Computed values

formula, symmetry, theory, cell volume per atom [A^3/atom]
BaCaIn₂Rh₄, P2/m, PBEsol, 23.7